With LDA (VWN), we obtain for the (001) face of TaSi [P213] (5.0 Å film) a DOS near EF (about ±0.2 eV) of 0.669 states/eV per atom.

With optB88-vdW, we obtain for the (100) face of Hf4Se [I-42d] (12.4 Å film) a DOS near EF (about ±0.2 eV) of 0.766 states/eV per atom.

With r2SCAN+SOC, we obtain for the (110) face of Y3Cu4Si2 [C2/m] (7.6 Å film) a DOS near EF (about ±0.2 eV) of 0.586 states/eV per atom.

Calculations on the (110) surface of RuRh2Pd [P4/mmm] (5.7 Å film) with mTASK (remark: doubtful) yield a DOS near EF (about ±0.2 eV) of 1.115 states/eV per atom.

With vdW-DF-cx, we obtain for the (101) surface of CaCu4Zn4 [I4/m] (7.6 Å film) (remark: doubtful) a DOS near EF (about ±0.2 eV) of 0.418 states/eV per atom.

Calculations on the (110) surface of Ti3NSe [Cmcm] (9.2 Å film) with DFT (r2SCAN) yield a DOS near EF (about ±0.2 eV) of 0.562 states/eV per atom.

With DFT (r2SCAN), we obtain for the (110) face of Ti2W [I4/mmm] (9.0 Å film) a DOS near EF (about ±0.2 eV) of 1.391 states/eV per atom.

Calculations on PdNi2InSb [P3m1] with hybrid DFT (HSE06) yield a DOS near EF (about ±0.2 eV) of 0.398 states/eV per atom.

With r2SCAN+rVV10, we obtain for an isolated sheet of Sn2Te2Se [R-3m] (2 layers) (remark: doubtful: the k-mesh, or the interpolation on it, may be too coarse) a DOS near EF (about ±0.2 eV) of 0.423 states/eV per atom.

Calculations on the (100) face of YZrBi [I4/mmm] (6.4 Å film) with DFT (r2SCAN) (remark: doubtful) yield a DOS near EF (about ±0.2 eV) of 1.367 states/eV per atom.

With hybrid DFT (HSE06), we obtain for the (10-10) face of Mg6Ir2Rh [P-3m1] (7.8 Å film) a DOS near EF (about ±0.2 eV) of 0.255 states/eV per atom.

Calculations on the (110) surface of ScTiCo2 [Fm-3m] (4.3 Å film) with optPBE-vdW yield a DOS near EF (about ±0.2 eV) of 1.018 states/eV per atom and a maximum site-projected spin moment of 0.000 μ_B.

With DFT-PBEsol, we obtain for the (0001) surface of MnPt3 [P63/mmc] (9.0 Å film) a DOS near EF (about ±0.2 eV) of 1.158 states/eV per atom, a spin polarization near the Fermi level of 10.19 % and a maximum site-projected spin moment of 3.945 μ_B.

Calculations on the (010) face of SrZn2Al5 [Immm] (18.3 Å film) with hybrid DFT (HSE06) yield a DOS near EF (about ±0.2 eV) of 0.280 states/eV per atom.

Calculations on the (001) surface of Fe3Ni2 [Pmna] (11.3 Å film) with DFT (LDA) yield a DOS near EF (about ±0.2 eV) of 1.030 states/eV per atom, a spin polarization near the Fermi level of -60.71 % and a maximum site-projected spin moment of 2.701 μ_B.

With HISS+SOC, we obtain for the (100) face of TaNb3Mo [P-1] (10.3 Å film) a DOS near EF (about ±0.2 eV) of 0.765 states/eV per atom.

Calculations on the (010) face of ScPtGa [Pnma] (8.7 Å film) with DFT-PBEsol yield a DOS near EF (about ±0.2 eV) of 0.535 states/eV per atom.

With DFT (r2SCAN), we obtain for the (110) surface of Zr6C5 [C2/m] (9.5 Å film) a DOS near EF (about ±0.2 eV) of 0.411 states/eV per atom.

With DFT-PBEsol, we obtain for the (001) surface of Mg4La3 [I4/mmm] (16.5 Å film) a DOS near EF (about ±0.2 eV) of 1.323 states/eV per atom.

With hybrid DFT (HSE06), we obtain for the (100) surface of HfRhSi [Pnma] (12.9 Å film) a DOS near EF (about ±0.2 eV) of 0.310 states/eV per atom.

Calculations on a (100) film of TiAu (about 14 Å thick, with Ag for the outermost Au) with SOGGA yield a DOS near EF (about ±0.2 eV) of 1.140 states/eV per atom, a spin polarization near the Fermi level of 2.19 % and a maximum site-projected spin moment of 0.837 μ_B.

Calculations on the (010) surface of ZrRhGe [Pnma] (8.0 Å film) with vdW-DF2 yield a DOS near EF (about ±0.2 eV) of 0.703 states/eV per atom.

With hybrid DFT (HSE06), we obtain for the (10-11) face of V2WMo2 [R-3m] (10.8 Å film) a DOS near EF (about ±0.2 eV) of 0.559 states/eV per atom.

Calculations on the (100) face of NiAl2 [C2/m] (12.8 Å film) with DFT (LDA) (remark: doubtful) yield a DOS near EF (about ±0.2 eV) of 0.526 states/eV per atom.

With r2SCAN+SOC, we obtain for the (101) face of TaNbC2 [I41/amd] (4.0 Å film) a DOS near EF (about ±0.2 eV) of 0.332 states/eV per atom.

With SOGGA, we obtain for the (11-20) surface of Sc4Au3In [R-3m] (4.8 Å film) a DOS near EF (about ±0.2 eV) of 1.096 states/eV per atom.

Calculations on the (11-20) face of BaYPt2P2 [P-3m1] (6.2 Å film) with DFT-PBEsol yield a DOS near EF (about ±0.2 eV) of 0.793 states/eV per atom.

Calculations on a (110) film of Ca2Sn2AsP (about 12 Å thick) with DFT (LDA) yield a DOS near EF (about ±0.2 eV) of 0.287 states/eV per atom.

Calculations on Pd4Cu3Al2 [P-3m1] with hybrid DFT (HSE06) yield a DOS near EF (about ±0.2 eV) of 0.155 states/eV per atom.

With optB86b-vdW, we obtain for Ag2In2Sn [P4/mbm] (remark: doubtful) a DOS near EF (about ±0.2 eV) of 0.457 states/eV per atom.

With DFT (r2SCAN), we obtain for the (001) surface of BaIr4Ge6 [I-42m] (4.5 Å film) a DOS near EF (about ±0.2 eV) of 0.500 states/eV per atom.

With r2SCAN+rVV10, we obtain for the (100) face of FePt4Ni4 [I4/mmm] (7.8 Å film) a DOS near EF (about ±0.2 eV) of 0.756 states/eV per atom, a spin polarization near the Fermi level of -53.70 % and a maximum site-projected spin moment of 3.301 μ_B.